Computed values

Compound, Symmetry, Case, Method, Remark, Result
β-Si3N4, P63/m, "interstitial N, net spin 1 μB at charge +2 and 0 μB at charge +1", HSE06, from an extrapolated curve; such values missed their lab check, "reorganisation energy λ for q = +2, starting at the q = +1 equilibrium geometry 1.33 eV; Huang-Rhys parameter for charge state +2, from the relaxed geometry of charge state +1 31"
quartz (SiO2), P3221, "Mg on the Si site, total spin moment of 0 μB in the 0 charge state and 1 μB in the -1 charge state", DD-r²SCAN, it has rearranged away from the named sites; a lower electronic state was found; such values missed their lab check, "reorganisation energy λ for q = 0, starting at the q = -1 equilibrium geometry 3.51 eV; reorganisation energy λ for q = -1, starting at the q = 0 equilibrium geometry 6.43 eV"
monoclinic HfO2, P21/c, "interstitial Hf, net spin 1 μB at charge +1 and 0 μB at charge 0, in a metastable form at charge 0", DD-r²SCAN, such values missed their lab check, "reorganisation energy λ for q = +1, starting at the q = 0 equilibrium geometry 0.80 eV; Huang-Rhys parameter for charge state +1, from the relaxed geometry of charge state 0 23; effective harmonic phonon energy of the q = +1 potential energy curve in the +1/0 configuration coordinate diagram 27 meV; reorganisation energy λ for q = 0, starting at the q = +1 equilibrium geometry 0.67 eV; Huang-Rhys parameter for charge state 0, from the relaxed geometry of charge state +1 19; effective harmonic phonon energy of the q = 0 potential energy curve in the +1/0 configuration coordinate diagram 24 meV"
4H-SiC, P63mc, "Os on Si's site, on the hexagonal site of Si, net spin 0 μB at charge 0 and 1 μB at charge -1", r2SCAN, such values missed their lab check, "reorganisation energy λ for q = 0, starting at the q = -1 equilibrium geometry 0.25 eV; Huang-Rhys parameter for charge state 0, from the relaxed geometry of charge state -1 2.8; effective harmonic phonon energy of the q = 0 potential energy curve in the 0/-1 configuration coordinate diagram 74 meV; reorganisation energy λ for q = -1, starting at the q = 0 equilibrium geometry 0.23 eV; Huang-Rhys parameter for charge state -1, from the relaxed geometry of charge state 0 2.7; effective harmonic phonon energy of the q = -1 potential energy curve in the 0/-1 configuration coordinate diagram 71 meV"